Calculated properties

HSE06 predicts that C on O's site next to interstitial Li in alpha-quartz SiO2 (P3221) (charge 0, spin 1/2, about C1 symmetry, nucleus: Si with 3 O at 1.60 to 1.66 Å and 1 C at 1.86 Å, part of the defect, 1.86 Å from the atom with the most spin) has an integrated spin magnetization in the atom's Voronoi volume of 0.014 electrons, a net s-electron spin within the atom's projector augmented-wave sphere of -0.005 electrons, a local p-channel spin population (PAW-sphere projection) of -0.005 electrons and a d-orbital spin population in the atom's PAW sphere of 0.007 electrons.
DD-PBE0 on HSE06 geometries gives Si-site Au in zincblende SiGe (an ordered alloy, charge 0, spin 1/2, about Cs symmetry, nucleus: Ge with 3 Si at 2.35 to 2.39 Å and 1 Au at 2.43 Å, 4.06 Å from the atom with the most spin) (remark: not the lowest state that a search found; the ground state is unsure; sensitive to the k-mesh) an integrated spin magnetization in the atom's Voronoi volume of 0.034 electrons.
HSE06 gives a Hf–F defect pair (Hf_Y–F_O) in C-type yttrium oxide (charge -1, spin 1/2, on the Y site with 6 O at a mean 2.28 Å, about C1 symmetry, nucleus: Y with 6 O at 2.23 to 2.36 Å, 3.76 Å from the atom with the most spin) an integrated spin magnetization in the atom's Voronoi volume of 0.117 electrons, a net s-electron spin within the atom's projector augmented-wave sphere of 0.004 electrons, a local p-channel spin population (PAW-sphere projection) of 0.018 electrons, a d-orbital spin population in the atom's PAW sphere of 0.054 electrons and a f-orbital spin population in the atom's PAW sphere of 0.004 electrons.
r2SCAN on HSE06 geometries predicts that a Zn–Sb defect pair (Zn_Sn–Sb_Sn) in rutile tin dioxide (charge 0, spin 1/2, about Cs symmetry, nucleus: Sn with 6 O at 2.01 to 2.08 Å, 4.69 Å from the atom with the most spin) has an integrated spin magnetization in the atom's Voronoi volume of -0.001 electrons.
PBEsol on HSE06 geometries predicts that Al-site Ni in w-aluminum nitride (charge 0, spin 3/2, about C3v symmetry, nucleus: Ni with 4 N at 1.93 to 1.95 Å, part of the defect and with the most spin) has an integrated spin magnetization in the atom's Voronoi volume of 1.711 electrons.
r2SCAN on HSE06 geometries predicts that a Zr–Ta defect pair (Zr_Hf–Ta_Hf) in monoclinic hafnium oxide (P2_1/c, No. 14) (charge -1, spin 1, about C1 symmetry, nucleus: Zr with 7 O at 2.06 to 2.29 Å, part of the defect, 3.33 Å from the atom with the most spin) has an integrated spin magnetization in the atom's Voronoi volume of 0.075 electrons.
PBEsol on HSE06 geometries gives a H–Si defect pair (H_i–Si_Ge) in germanium-I (at the measured lattice, charge 0, spin 1/2, about C3v symmetry, nucleus: Ge with 4 Ge at 2.43 to 2.45 Å, 6.65 Å from the atom with the most spin, mean of 3 alike) (remark: this charge is never the stable one; probably depends on the cell's size) an integrated spin magnetization in the atom's Voronoi volume of 0.008 electrons.
HSE06 gives Sc on Hf's site next to W on Hf's site in HfZrO4 (Pc) (polar orthorhombic phase, Hf and Zr in alternate (001) planes, charge 0, spin 1/2, about C1 symmetry, nucleus: Zr with 7 O at 2.03 to 2.25 Å, 3.47 Å from the atom with the most spin) an integrated spin magnetization in the atom's Voronoi volume of 0.003 electrons, a net s-electron spin within the atom's projector augmented-wave sphere of 0.002 electrons and a d-orbital spin population in the atom's PAW sphere of 0.002 electrons.
r2SCAN on HSE06 geometries gives a Ge–Fe defect pair (Ge_Ga–Fe_Ga) in monoclinic gallium oxide (charge 0, spin 2, on the Ga site with 4 O at a mean 1.84 Å and the Ga site with 6 O at a mean 2.00 Å, about C1 symmetry, nucleus: O with 3 Ga at 1.85 to 2.06 Å and 1 Fe at 2.09 Å, 2.09 Å from the atom with the most spin, mean of 2 alike) an integrated spin magnetization in the atom's Voronoi volume of 0.048 electrons.
DD-PBE0 on HSE06 geometries gives a Ti–Ga defect pair (Ti_Zr–Ga_Zr) in baddeleyite (zirconia) (charge 0, spin 1/2, about C1 symmetry, nucleus: Ti with 7 O at 1.85 to 2.48 Å, part of the defect, 1.96 Å from the atom with the most spin) (remark: a lower, rearranged state exists) an integrated spin magnetization in the atom's Voronoi volume of -0.035 electrons.
PBEsol on HSE06 geometries gives Si-site Hg in 4H-silicon carbide (4H polytype, charge -1, spin 1/2, on the hexagonal site of Si, about C1 symmetry, nucleus: Si with 4 C at 1.85 to 1.89 Å, 1.85 Å from the atom with the most spin) an integrated spin magnetization in the atom's Voronoi volume of 0.015 electrons.
DD-PBE0 on HSE06 geometries predicts that a Si–Si defect pair (Si_N–Si_N) in β-silicon nitride (charge -1, spin 1/2, on the N site with 3 Si at a mean 1.73 Å and the N site with 3 Si at a mean 1.73 Å, about C1 symmetry, nucleus: Si with 4 N at 1.73 to 1.74 Å, 5.29 Å from the atom with the most spin) (remark: this charge is never the stable one) has an integrated spin magnetization in the atom's Voronoi volume of 0.011 electrons.